compound  symmetry  functional  bulk modulus B [GPa]
Ni2FeO4  Fd-3m  r2SCAN  206